DFT results

crystal  space group  method  remark  result
trigonal CaLa₂GeCl₄  #164  an optimally tuned hybrid (PBE-based, with a spin-orbit correction)  -  calculated E_g^dir − E_g (optimally tuned hybrid) 0.13 eV
orthorhombic NaIn₂  #63  DFT (r2SCAN)  -  phonon-limited resistivity at 300 K along the most conductive direction (r2SCAN) 23.53 μΩ-cm; resistivity ratio of the least conductive to the most conductive direction at the r2SCAN level 4.44; r2SCAN electron-phonon resistivity at 77 K in the Ziman approximation 11.27 μΩ-cm; temperature coefficient of the phonon-limited resistivity at 300 K in r2SCAN 0.337 % per K; Drude momentum relaxation time at T = 300 K calculated with r²SCAN 5.8 fs; r2SCAN plasma frequency 4.24 eV
L12 ScIn₃  -  DFT (r2SCAN)  -  resistivity ρ at 300 K 15.2 μΩ-cm
Lu2Pd2Pb  P4/mbm  r²SCAN+rVV10  -  net magnetic moment μ 0.00 μB per atom
hexagonal Th₂CuSi₃  #187  DFT (PBEsol)  -  density 8.62 g/cc; density of states at the Fermi level 0.39 per eV per atom
Heusler Au2ZrIn  Fm-3m  phonons alone in r²SCAN, at 300 K  -  r2SCAN electron mean free path at 300 K 6.2 nm
Rb2CdIn4As  P4mm  DFT (PBEsol)  -  volume 30.1 Å³ per atom
monoclinic CsInF₂  #15  DFT (r2SCAN)  -  calculated band gap 2.85 eV
O3-NaTiO₂  -  DFT (r2SCAN)  -  density 4.02 g/cc; formation energy ΔE_cp relative to the most competing phases -5 meV atom⁻¹; cohesive energy 5.56 eV/atom; density of states at the Fermi level 0.29 per eV per atom
Ba2CaBr6  Immm  DFT (r2SCAN)  without LO-TO splitting  highest-frequency Γ mode without LO–TO splitting 132 cm^-1
trigonal YSb₂O₆  #162  DFT (PBEsol)  -  density 5.85 g/cc; density of states at the Fermi level 0.44 per eV per atom
CuGaGe2P4  I-4  hybrid DFT (HSE06)  -  volume 19.5 Å³ per atom
MgBe2N2  P-3m1  PBEsol, Reuss's bound at 300 K  -  Reuss lower bound on the bulk modulus at T = 300 K from GGA-PBEsol 180 GPa
monoclinic K₂MoO₃S  #12  r²SCAN+rVV10  without LO-TO splitting  highest-frequency Γ mode without LO–TO splitting 905 cm^-1
Lu2O2S  P-3m1  HSE06+D3  -  net magnetic moment μ 0.00 μB per atom
NaCoF3  Pnma  r²SCAN+U  -  density 3.94 g/cc; formation energy ΔE_cp relative to the most competing phases -10 meV atom⁻¹